Calculated properties

Calculations on W3TeS5 in C2/m with DFT (r2SCAN) yield a calculated energy band gap of 0.48 eV. Calculations on TiW5Ge2 in Pmma with DFT (r2SCAN) yield a calculated energy band gap of 0.00 eV. Calculations on CsMgWN3 in C222_1 with hybrid DFT (HSE06) yield a calculated energy band gap of 2.14 eV. Calculations on Sn12Ge4Si in Fd-3m with hybrid DFT (HSE06) yield a calculated energy band gap of 0.68 eV. Calculations on TiTaW2C4 in P-3m1 with DFT (r2SCAN) yield a calculated energy band gap of 0.00 eV. With hybrid DFT (HSE06), we obtain for Hf3SiN in Cmcm a calculated energy band gap of 0.00 eV. With hybrid DFT (HSE06), we obtain for Ba7Sr6Hg(O2)14 in P1 a calculated energy band gap of 3.33 eV. Calculations on LiCuCdSiSe2S2 in C2 with hybrid DFT (HSE06) yield a calculated energy band gap of 2.44 eV. With hybrid DFT (HSE06), we obtain for La2Mo3S12 in P-42_1m a calculated energy band gap of 1.69 eV. Calculations on Cu2WMoO8 in C2/m with hybrid DFT (HSE06) yield a calculated energy band gap of 3.37 eV. With DFT (r2SCAN), we obtain for PdSeBr in P42/mmc a calculated energy band gap of 0.00 eV. With DFT (r2SCAN), we obtain for Ag3TaF8 in I422 a calculated energy band gap of 2.50 eV. In experiments on CaB6 (Pm-3m), the band gap is 1.0 eV (at X point, approximate, ARPES). Calculations on calcium boride (CaB6) in Pm-3m with r²SCAN+rVV10 yield a calculated energy band gap of 0.00 eV. With r²SCAN+rVV10, we obtain for KLaIn2Pb2 in I4/mmm a calculated energy band gap of 0.00 eV. With hybrid DFT (HSE06), we obtain for defect chalcopyrite CdAl2Te4 in I-4 a calculated energy band gap of 2.58 eV. With hybrid DFT (HSE06), we obtain for RbAlTe2 in C2/c a calculated energy band gap of 2.86 eV. Calculations on TlMg3In5Te12 in I-4 with hybrid DFT (HSE06) yield a calculated energy band gap of 1.58 eV. With r²SCANh, we obtain for NaBiNiWO6 in Pc a calculated energy band gap of 3.56 eV. With DD-RSH-CAM with spin-orbit coupling, we obtain for Mg3ZrS4 in P6_3/mmc a calculated energy band gap of 0.93 eV. Calculations on ZnPt3O6 in Cmmm with hybrid DFT (HSE06) yield a calculated energy band gap of 1.23 eV. Calculations on Ti6Fe5In2 in Cmmm with DFT (r2SCAN) yield a calculated energy band gap of 0.00 eV. Calculations on Mg3ZnO4 in Pm-3m with hybrid DFT (HSE06) yield a calculated energy band gap of 4.25 eV. Calculations on Bi7SbSi6O24 in R3 with hybrid DFT (HSE06) yield a calculated energy band gap of 5.20 eV. With r²SCANh, we obtain for Cu16Cd7PdSi8Te8S24 in Cm a calculated energy band gap of 0.61 eV. With DD-r²SCANH with spin-orbit coupling, we obtain for Li4Ag5CuCd4In10S24 in P-4 a calculated energy band gap of 1.14 eV. With hybrid DFT (HSE06), we obtain for BaBON in R-3c a calculated energy band gap of 4.05 eV. With GW (G0W0@r²SCAN), we obtain for KF·4H2O in P2_1/c a calculated energy band gap of 9.97 eV. Calculations on MgVO2 in Fd-3m with r²SCAN+U yield a calculated energy band gap of 2.33 eV. With evGW0, we obtain for BeAl2GeN4 in I-42m a calculated energy band gap of 5.36 eV. With DFT (r2SCAN), we obtain for CaY12Zr2MoO24 in P-1 a calculated energy band gap of 0.63 eV. With r²SCAN+rVV10, we obtain for CsSc2Zr4N7 in P-6m2 a calculated energy band gap of 0.00 eV. With hybrid DFT (HSE06), we obtain for NaHoCd2O4 in Cmmm (remark: 4f levels left out) a calculated energy band gap of 1.92 eV.